Calculated properties

* Cd<sub>5</sub>HgSe<sub>4</sub>Te<sub>2</sub> (space group Cm), neutral Te interstitial (Te<sub>i</sub>), 36 atoms per supercell, pure elements as reference: WC (remark: doubtful: it includes the strain energy of another functional's geometry) formation energy 1.4 eV